DFT results

MgZnSe2 (Pmn21)
functional: CAM-B3LYP
remark: doubtful: it includes the strain energy of another functional's geometry
energy relative to the I-42d order: 0.230 meV/atom